DFT results

Compound & Theory & Remark & Schottky barrier Φ$_n$ [eV] & Schottky barrier Φ$_p$ [eV] \\
\hline
RbAlF$_4$(001) contacted by HoHg(100) & r²SCAN+rVV10 with HSE06 band edges & this method failed a lab check: a barrier's change between two metals on one substrate; 4f levels left out & 5.73 & 3.93 \\